Calculated properties

HSE06 ΔSCF on r2SCAN+rVV10 geometries predicts that a C atom (in C4H12NSi; bonded to 2 H, N and C; one of 2 alike) of the adsorbed product of the step O-H* + SiH2(NEt2)2 → O-SiH2(NEt2)* + HNEt2 on amorphous SiO2 with 4.1 OH per nm² (coverage 0.69 per nm²) (remark: not checked against measurements; one small patch, and a learned potential made the glass; the surface is metastable, as it has a lower form; the product may have lower forms) has a core-level C 1s binding-energy shift (relative to C bonded to 2 H, N and C in gaseous SiH2(NEt2)2) of -0.02 eV.
PBEsol ΔSCF on r2SCAN+rVV10 geometries gives a C atom (bonded to H, 2 C and Ru; one of 4 alike) of intact adsorbed tricarbonyl(1,3-cyclohexadiene)ruthenium on Ru(0001)-(2×2) with 0.25 ML of O in hcp sites (adsorbed at an areal density of 0.99/nm²) (remark: not checked against measurements) a core-level C 1s binding-energy shift (relative to C bonded to H, 2 C and Ru in gaseous Ru(chd)(CO)3, a mean over 4 such atoms, after adding the adsorbate-free surface's work function) of -1.24 eV.
r2SCAN ΔSCF on r2SCAN+rVV10 geometries gives a C atom (bonded to 4 C) of intact adsorbed dicobalt hexacarbonyl tert-butylacetylene on OH-terminated m-HfO2(-111) (terminal OH: 2.3 nm⁻², bridging OH: 2.3 nm⁻²) (adsorbed at an areal density of 0.76/nm²) (remark: not checked against measurements; less sure, as electrons probably drifted into a level that the hole pulls down) a core-level C 1s binding-energy shift (relative to C bonded to 4 C in gaseous CCTBA) of -0.07 eV and a final-state (screening) part of the C 1s shift (relative to C bonded to 4 C in gaseous CCTBA) of -0.69 eV.
HSE06 ΔSCF on r2SCAN+rVV10 geometries predicts that a C atom (bonded to H, 2 C and O) of intact adsorbed AlMe2(OiPr) on Si(100)-(2×1), with one F on each dimer atom (coverage 0.85 per nm²) (remark: not checked against measurements; at best metastable, as a reacted form is lower; less sure, as electrons probably drifted into a level that the hole pulls down) has a core-level C 1s binding-energy shift (relative to C bonded to H, O and 2 C in gaseous AlMe2(OiPr)) of 1.09 eV.
HSE06 ΔSCF on r2SCAN+rVV10 geometries gives a C atom (bonded to 2 C and N) of intact adsorbed aniline on Si0.5Ge0.5(100)-(2×1), with one Cl on each dimer atom (coverage 0.82 per nm²) (remark: not checked against measurements; one random arrangement of the alloy) a core-level C 1s binding-energy shift (relative to C bonded to N and 2 C in gaseous aniline) of 0.13 eV.
r2SCAN ΔSCF on HSE06 geometries gives a C atom (bonded to 1 H at 1.09 Å, 1 C at 1.70 Å and 2 Si at 1.86 to 1.87 Å; 3.8 Å from the defect's centre; 0.1 Å into the amorphous SiO2 from the interface at the Si face (0001) of 4H-SiC) at an O vacancy (charge +2; 2.7 Å into the amorphous SiO2 from the interface at the Si face (0001) of 4H-SiC) in a stack of 4H-SiC/SiO2 heterostructure formed on the polar faces (remark: atoms' shifts narrowly missed their lab check; one small model of the interface; a final state kept from drawing electrons into an empty level; includes this model's interface dipole; not converged with the cell's size) a core-level C 1s binding-energy shift (relative to the mean line inside the 4H-SiC without the defect) of 2.81 eV.
HSE06 ΔSCF on r2SCAN+rVV10 geometries gives a C atom (bonded to 3 H and N; C-N 1.45 Å; one of 6 alike) of intact adsorbed Hf(NMe2)4 on AlN (0001) face with adsorbed fluorine (F/top-layer Al atomic ratio = 0.75) (adsorbed at an areal density of 1.00/nm²) (remark: not checked against measurements; the slab has an unscreened polarization field; partly dissociated, with a bond stretched by over 18%; a bond of the surface opens) a core-level C 1s binding-energy shift (relative to C bonded to 3 H and N in gaseous Hf(NMe2)4, a mean over 8 such atoms) of 0.36 eV.
RPBE ΔSCF on r2SCAN+rVV10 geometries gives a C atom (bonded to 3 H and C; one of 3 alike) of intact adsorbed tBuCOOH on Co(0001) (clean surface) (adsorbed at an areal density of 1.19/nm²) (remark: not checked against measurements; the hole is probably overscreened in this small cell; a charge-transfer final state, so the main line may lie higher) a core-level C 1s binding-energy shift (relative to C bonded to 3 H and C in gaseous tBuCOOH, a mean over 3 such atoms, after adding the adsorbate-free surface's work function) of 0.11 eV.
HSE06 ΔSCF on r2SCAN+rVV10 geometries gives a C atom (in C5HF6O2, which has no bond to the surface; bonded to 3 F and C; one of 2 alike) of reacted hexafluoroacetylacetone (enol) (split into C5HF6O2 (with no bond to the surface) and H (on O)) on GaN(0001) surface with 3/4 of the topmost Ga atoms terminated by OH and the remaining 1/4 by H2O (adsorbed at an areal density of 0.95/nm²) (remark: not checked against measurements; the slab has an unscreened polarization field; the surface is metastable, as it has a lower form; other products may be lower) a core-level C 1s binding-energy shift (relative to C bonded to 3 F and C in gaseous Hhfac, a mean over 2 such atoms) of -1.88 eV.
PBEsol ΔSCF on r2SCAN+rVV10 geometries predicts that a C atom (in CH3; bonded to 3 H, and to C of the surface) of reacted SiMe3Cl (split into C2H6ClSi (on C) and CH3 (on C)) on clean, symmetrically dimerized (2×1) diamond(100) surface (adsorbed at an areal density of 0.99/nm²) (remark: not checked against measurements; other products may be lower) has a core-level C 1s binding-energy shift (relative to C bonded to 3 H and Si in gaseous SiMe3Cl) of -0.38 eV.
RPBE ΔSCF on r2SCAN+rVV10 geometries gives a C atom (in C3H9Si; bonded to 3 H and Si) of the adsorbed product of the step SiHMe3 → SiMe3* + H* on Ta(110) (clean surface) (adsorbed at an areal density of 0.81/nm²) (remark: not checked against measurements; the product may have lower forms) a core-level C 1s binding-energy shift (relative to C bonded to 3 H and Si in gaseous SiHMe3, after adding the adsorbate-free surface's work function) of -1.36 eV.
RPBE ΔSCF on r2SCAN+rVV10 geometries predicts that a C atom (in C4H10AlO; bonded to 3 H and Al) of reacted AlMe2(OiPr) (split into C4H10AlO (on Mo and O) and CH3 (on Mo)) on O(2×1)/Mo(110) with threefold-hollow adsorption at θ_O = 0.5 (adsorbed at an areal density of 0.89/nm²) (remark: not checked against measurements; other products may be lower; the hole is probably overscreened in this small cell) has a core-level C 1s binding-energy shift (relative to C bonded to 3 H and Al in gaseous AlMe2(OiPr), after adding the adsorbate-free surface's work function) of -0.23 eV.
PBEsol ΔSCF on r2SCAN+rVV10 geometries gives a C atom (bonded to 3 H and C) of intact adsorbed BuSH on W(110) (clean surface) (adsorbed at an areal density of 0.88/nm²) (remark: not checked against measurements; at best metastable, as a reacted form is lower; the hole is probably overscreened in this small cell) a core-level C 1s binding-energy shift (relative to C bonded to 3 H and C in gaseous BuSH, after adding the adsorbate-free surface's work function) of -0.87 eV.
HSE06 ΔSCF on r2SCAN+rVV10 geometries gives a C atom (in C6H17N2OZr; bonded to 3 H and C; one of 2 alike) of the adsorbed product of the step O-Zr(NEtMe)3* + H2O → O-Zr(NEtMe)2(OH)* + HNEtMe (earlier: Zr(NEtMe)4 binds at O-H and loses NEtMe as HNEtMe) on hydroxylated hexagonal La2O3(0001), with 10.0 OH per nm² (coverage 0.83 per nm²) (remark: not checked against measurements; one of several forms of this termination; the surface is metastable, as it has a lower form; the product may have lower forms; a little less sure, as it converged slowly) a core-level C 1s binding-energy shift (relative to C bonded to 3 H and C in gaseous Zr(NEtMe)4) of -1.13 eV.
r2SCAN ΔSCF on r2SCAN+rVV10 geometries predicts that a C atom (in C6H18HfN3; bonded to 3 H and N; one of 6 alike) of the adsorbed product of the step Hf(NMe2)4 → Hf(NMe2)3* + NMe2* on bare, unpassivated (110) GaAs (adsorbed at an areal density of 0.74/nm²) (remark: not checked against measurements; the product may have lower forms) has a core-level C 1s binding-energy shift (relative to C bonded to 3 H and N in gaseous Hf(NMe2)4, a mean over 8 such atoms) of -0.26 eV, an initial-state part of the C 1s shift (relative to C bonded to 3 H and N in gaseous Hf(NMe2)4, a mean over 8 such atoms) of 1.45 eV and a final-state (screening) part of the C 1s shift (relative to C bonded to 3 H and N in gaseous Hf(NMe2)4, a mean over 8 such atoms) of -1.71 eV.
PBEsol ΔSCF on r2SCAN+rVV10 geometries gives a C atom (bonded to 2 H, N and C; C-N 1.50 Å, C-C 1.52 Å; one of 2 alike) of intact adsorbed SiH2(NEt2)2 on amorphous InGaZnO4 with 6.9 OH groups/nm² (adsorbed at an areal density of 0.43/nm²) (remark: not checked against measurements; one small patch, and a learned potential made the glass; the surface is metastable, as it has a lower form; at best metastable, as a reacted form is lower; a bond of the surface opens) a core-level C 1s binding-energy shift (relative to C bonded to 2 H, N and C in gaseous SiH2(NEt2)2) of -0.88 eV.
PBEsol ΔSCF on r2SCAN+rVV10 geometries gives a C atom (in C3H9Si; bonded to 3 H and Si, and to Y of the surface) of reacted SiMe3Cl (split into C3H9Si (on O and Y) and Cl (on Y)) on clean Y2O3(111) (bixbyite, space group Ia-3) (adsorbed at an areal density of 0.52/nm²) (remark: not checked against measurements; other products may be lower) a core-level C 1s binding-energy shift (relative to C bonded to 3 H and Si in gaseous SiMe3Cl) of -0.59 eV.
HSE06 ΔSCF on r2SCAN+rVV10 geometries gives a C atom (bonded to 3 H and C; one of 4 alike) of intact adsorbed Zr(NEtMe)4 on pristine monoclinic ZrO2(-111) (adsorbed at an areal density of 0.75/nm²) (remark: not checked against measurements) a core-level C 1s binding-energy shift (relative to C bonded to 3 H and C in gaseous Zr(NEtMe)4) of -0.36 eV.
PBEsol ΔSCF on r2SCAN+rVV10 geometries gives a C atom (in C6H15O3Ti; bonded to H, O and 2 C; one of 2 alike) of the adsorbed product of the step O-Ti(OiPr)3* + H2O → O-Ti(OH)(OiPr)2* + iPrOH (earlier: Ti(OiPr)4 binds at O-H and loses OiPr as iPrOH) on hydroxylated anatase TiO2(001), with 4.7 terminal OH per nm² (coverage 0.78 per nm²) (remark: not checked against measurements; the real surface's full reconstruction is left out; the product may have lower forms) a core-level C 1s binding-energy shift (relative to C bonded to H, O and 2 C in gaseous Ti(OiPr)4) of -0.27 eV.
r2SCAN ΔSCF on r2SCAN+rVV10 geometries gives a C atom (bonded to 2 C and Co, and to Ge of the surface) of intact adsorbed dicobalt hexacarbonyl tert-butylacetylene on pristine p(2×2)-reconstructed Ge(100) with buckled dimers (adsorbed at an areal density of 0.78/nm²) (remark: not checked against measurements; partly dissociated, with a bond stretched by over 18%) a core-level C 1s binding-energy shift (relative to C bonded to 2 C and 2 Co in gaseous CCTBA) of -1.67 eV, an initial-state part of the C 1s shift (relative to C bonded to 2 C and 2 Co in gaseous CCTBA) of 0.21 eV and a final-state (screening) part of the C 1s shift (relative to C bonded to 2 C and 2 Co in gaseous CCTBA) of -1.88 eV.
r2SCAN ΔSCF on r2SCAN+rVV10 geometries gives a C atom (in CH3AlClO3; bonded to 3 H and O) of the adsorbed product of the step O-AlMeCl* + O3 → O-AlCl(OOOMe)* (earlier: AlMe2Cl monomer binds at O-H and loses Me as CH4) on hydroxylated α-Al2O3(0001) surface with 15.3 bridging OH groups per nm² (adsorbed at an areal density of 0.73/nm²) (remark: not checked against measurements; the product may have lower forms) a core-level C 1s binding-energy shift (relative to C bonded to 3 H and Al in gaseous AlMe2Cl) of 0.60 eV, an initial-state part of the C 1s shift (relative to C bonded to 3 H and Al in gaseous AlMe2Cl) of 0.94 eV and a final-state (screening) part of the C 1s shift (relative to C bonded to 3 H and Al in gaseous AlMe2Cl) of -0.34 eV.
r2SCAN ΔSCF on r2SCAN+rVV10 geometries gives a C atom (in C2H5Zn; bonded to 3 H and C) of the adsorbed product of the step O-H* + ZnEt2 → O-ZnEt* + C2H6 on (0001) surface of β-Si3N4 with OH and NH coverages of 6.0 and 6.0 nm⁻² (adsorbed at an areal density of 0.67/nm²) (remark: not checked against measurements; the surface is metastable, as it has a lower form; the product may have lower forms) a core-level C 1s binding-energy shift (relative to C bonded to 3 H and C in gaseous ZnEt2) of -0.33 eV, an initial-state part of the C 1s shift (relative to C bonded to 3 H and C in gaseous ZnEt2) of 0.50 eV and a final-state (screening) part of the C 1s shift (relative to C bonded to 3 H and C in gaseous ZnEt2) of -0.83 eV.
PBEsol ΔSCF on r2SCAN+rVV10 geometries predicts that a C atom (bonded to 3 H and C; C-C 1.50 Å) of intact adsorbed acetylacetone (enol) on hydroxylated wurtzite ZnO(0001), with 5.6 bridging OH per nm² (coverage 0.92 per nm²) (remark: not checked against measurements; the slab has an unscreened polarization field; at best metastable, as a reacted form is lower; a bond of the surface opens) has a core-level C 1s binding-energy shift (relative to C bonded to 3 H and C in gaseous Hacac, 1.50 Å from its heavy neighbour) of -2.48 eV.
HSE06 ΔSCF on r2SCAN geometries gives P on the Si site paired with Sc on the Si site in 4H-silicon carbide (P6_3mc) (4H polytype, charge 0, on the Si site with 4 C at 1.88 to 1.89 Å, atom: C with 1 P at 1.75 Å, 2 Si at 1.86 to 1.87 Å and 1 Sc at 2.14 Å, 1.7 Å from the defect) (remark: such values missed their lab check) a core-level C 1s binding-energy shift (relative to the same site in the perfect crystal) of -0.25 eV and a core-level C 1s binding-energy shift (relative to the mean over C's sites in the perfect crystal) of -0.28 eV.